{"compound": "Hf5NbN6", "space_group": "C2/m", "system": "-1% uniaxial strain along [100]", "method": "PBEsol", "maximum first-shell N–neighbour separation r_max [Å]": 2.279, "mean lateral strain ε_lat [%]": 0.268}
{"compound": "KLaSn2O6", "space_group": "P4/mmm", "system": "+2% uniaxial strain along [001], other dimensions held", "method": "PBE+D3", "average electron effective mass [m0]": 0.18}
{"compound": "YGaAl2N4", "space_group": "P3m1", "system": "on the lattice of InGaAl2N4", "method": "GW (G₀W₀@PBE)", "calculated minimum direct band gap [eV]": 3.645}
{"compound": "LaBiAl₂O₆", "space_group": "R32", "method": "SevenNet-0+D3(BJ) (machine-learned potential)", "remark": "without LO-TO splitting", "maximum zone-center phonon frequency (no LO-TO splitting) [cm⁻¹]": 738}
{"compound": "Sc₂OSeTe", "space_group": "R3m", "method": "PBEsol", "V/N [Å³ per atom]": 19.0}
{"compound": "GeSb2Se2Te2", "space_group": "Imm2", "system": "at 2 GPa", "method": "SevenNet-l3i5 (machine-learned potential)", "V/N [Å³ per atom]": 28.4}
{"compound": "AgGaO₂", "space_group": "P3m1", "method": "r²SCAN+D4", "remark": "doubtful", "density of states within about 0.2 eV of the Fermi energy [states/eV per atom]": 0.101}
{"compound": "diamond-cubic Ge", "space_group": "Fd-3m", "method": "PBEsol", "Vickers hardness (empirical model) [GPa]": 7.183, "longitudinal sound velocity v_l (polycrystalline) [km/s]": 4.973, "aggregate shear-wave velocity V_S [km/s]": 3.000, "elastic-constant Debye temperature T_D [K]": 348.2, "experiment": "microindentation hardness 800 kgf/mm² (single crystal), longitudinal speed of sound 5400 m/s, transverse speed of sound 3.2 km/s (cubic), Debye temperature 374 K"}